{"compound": "gaseous MoCl5(NHtBu)", "system": "name: (tert-butylamido)pentachloromolybdenum", "method": "ωB97M-V//ωB97X-D3(BJ)", "Mo 4d share of the extra electron's orbital in the fragmented anion [%]": 69, "Cl 3p share of the extra electron's orbital in the fragmented anion [%]": 28, "root-mean-square radius of the extra electron's orbital in the fragmented anion [Å]": 1.6}
{"compound": "gaseous MoCp2Br2", "system": "name: dibromobis(cyclopentadienyl)molybdenum", "method": "ωB97M-V//ωB97X-D3(BJ)", "Mo 4d share of the extra electron's orbital in the fragmented anion [%]": 80, "C 2p share of the extra electron's orbital in the fragmented anion [%]": 14, "root-mean-square radius of the extra electron's orbital in the fragmented anion [Å]": 1.5}